First-principles data

InGa2Al3P6 (P3m1, no. 156) was studied in HSE, where its softest optical mode frequency at q = 0 (negative if unstable) equals 45.40 cm⁻¹.